Calculated properties

free-standing (111) slab of polar orthorhombic (Pca21) HfO2 with 4 cation layers, bulk P ∥ c, clean slab
functional: r2SCAN+rVV10
remark: not checked against measurements; includes the effect of the field from its faces' net charge
slab energy in excess of the bulk crystal divided by the total area of both surfaces: 1.723 J m⁻²
total energy relative to the bulk m-phase (P21/c): 648.6 meV per cation

free-standing (001) slab of polar orthorhombic (Pca21) Hf0.5Zr0.5O2 with 8 cation layers, polar along c, alternating Hf/Zr cation planes, 26 Å² surface cell with 2 H2O added per face, faces named after the polarization direction as cut
functional: HSE06 on r2SCAN+rVV10 geometries
remark: not checked against measurements; the film left that phase as it relaxed, and what it became depends on the search
slab energy in excess of the bulk crystal and free H2O at 0 K, divided by the total area of both surfaces: -0.198 J m⁻²
relative energy (references: bulk monoclinic P21/c and free H2O, 0 K): 26.3 meV per cation

free-standing (101) slab of polar orthorhombic (Pca21) ZrO2 with 4 cation layers, bulk P ∥ c, clean slab
functional: HSE06 on r2SCAN+rVV10 geometries
remark: not checked against measurements; includes the effect of the field from its faces' net charge
slab energy in excess of the bulk crystal divided by the total area of both surfaces: 1.618 J m⁻²
total energy relative to the bulk m-phase (P21/c): 998.7 meV per cation